r2SCAN on HSE06 geometries run on beta-Ga2O3 [C2/m], vanadium (V, which isn't a vacancy) on Ga's site, charge +1, spin 1/2, on the Ga site with 6 O at a mean 2.00 Å, about Cs symmetry, nucleus: Ga with 4 O at 1.82 to 1.89 Å, 3.34 Å from the atom with the most spin, mean of 2 alike (remark: the sign means little, as η is near 1) finished: ⁶⁹Ga quadrupole coupling constant = 23.7 MHz
PBEsol on HSE06 geometries run on IGZO (InGaZnO4) [#10], Ir_Ga, Ga and Zn ordered in rows, charge 0, spin 1, about Cs symmetry, nucleus: Ga with 5 O at 1.86 to 2.21 Å, 3.39 Å from the atom with the most spin, mean of 2 alike finished: ⁶⁹Ga quadrupole coupling constant = 11.4 MHz, spin density integrated over the atom's Voronoi cell = 0.015 electrons
PBEsol on HSE06 geometries run on gallium nitride (GaN), W_i, charge +1, spin 1/2, about Cs symmetry, nucleus: Ga with 2 N at 1.87 to 1.89 Å and 1 W at 2.34 Å, 2.34 Å from the atom with the most spin, mean of 2 alike finished: ⁶⁹Ga quadrupole coupling constant = 96.8 MHz, spin density integrated over the atom's Voronoi cell = 0.047 electrons